C26H48N2O4 [P-1] was studied in r2SCAN+rVV10 shifted to the HSE06 gap, where its optical absorption edge at 1 μm⁻¹ (direct transitions only) equals 4.79 eV, its calculated offset of the absorption onset above the band gap equals 0.02 eV, its optical absorption edge at 10 μm⁻¹ (direct transitions only) equals 5.60 eV, its direct contribution to the absorption coefficient at 589 nm equals 0.00 per μm and its ideal solar cell efficiency for a 0.5 μm thick absorber with direct absorption only equals 0.0 %. Cs4MnAs2Cl12 [R-3m] was studied in r2SCAN+U+rVV10 shifted to the HSE06 gap, where its optical absorption edge at 1 μm⁻¹ (direct transitions only) equals 3.61 eV, its calculated offset of the absorption onset above the band gap equals 0.27 eV, its optical absorption edge at 10 μm⁻¹ (direct transitions only) equals 3.88 eV, its direct contribution to the absorption coefficient at 589 nm equals 0.00 per μm and its ideal solar cell efficiency for a 0.5 μm thick absorber with direct absorption only equals 0.9 %. zinc silicate-V [Imma] was studied in r2SCAN shifted to the HSE06 gap, where its optical absorption edge at 1 μm⁻¹ (direct transitions only) equals 5.39 eV, its calculated offset of the absorption onset above the band gap equals 1.17 eV, its optical absorption edge at 10 μm⁻¹ (direct transitions only) equals 6.34 eV, its direct contribution to the absorption coefficient at 589 nm equals 0.00 per μm and its ideal solar cell efficiency for a 0.5 μm thick absorber with direct absorption only equals 0.0 %. C13H12N2O4 [P2_1] was studied in r2SCAN+rVV10 shifted to the HSE06 gap, where its optical absorption edge at 1 μm⁻¹ (direct transitions only) equals 3.86 eV, its calculated offset of the absorption onset above the band gap equals 0.01 eV, its optical absorption edge at 10 μm⁻¹ (direct transitions only) equals 3.90 eV, its direct contribution to the absorption coefficient at 589 nm equals 0.00 per μm and its ideal solar cell efficiency for a 0.5 μm thick absorber with direct absorption only equals 0.1 %.